Simulation summary

non-crystalline In–Ga–Zn oxide with [In]:[Ga]:[Zn] = 4:2:3, Zn atom (bonded to 4 O; 2.46 Å from the defect) at interstitial H (charge +1; as a hydroxyl; nearest metals Zn at 2.4 Å, Zn at 2.5 Å, Ga at 2.6 Å, In at 2.7 Å and In at 2.8 Å)
functional: r²SCAN
remark: such values missed their lab check; a learned potential made the glass
QCC C_Q for Zn-67: 22.3 MHz
asymmetry parameter of the nuclear quadrupole interaction: 0.56

dissociation of adsorbed BHOH into adsorbed BOH and H on Mo(111)
functional: r²SCAN+rVV10//rev-vdW-DF2
remark: the same calculation in rev-vdW-DF2 missed its lab check
activation barrier relative to the adsorbed reactant: 0.23 eV